DFT results

When vacancy-mediated Pd self-diffusion in Pd4AgBi (C2/m, no. 12) (path: the easiest that leads in all three directions) is calculated with r²SCAN on a learned potential's paths, the migration barrier in all three directions is 1.03 eV.
We ran r²SCAN on a learned potential's paths on vacancy-mediated O self-diffusion in CaAl2O4 (P21/m, no. 11) (ion charge: -2, path: the easiest that leads in all three directions) and found that its migration barrier in all three directions is 4.15 eV.
We ran r²SCAN on a learned potential's paths on vacancy-mediated Zn self-diffusion in Rh2Zn5 (R-3m, no. 166) (path: the easiest that leads in all three directions) and found that its migration barrier in all three directions is 0.74 eV.
When vacancy-mediated S self-diffusion in CsErS2 (P63/mmc, no. 194) (ion charge: -2, path: the easiest that leads in all three directions) is calculated with r²SCAN+rVV10 on a learned potential's paths, the migration barrier in all three directions is 3.68 eV.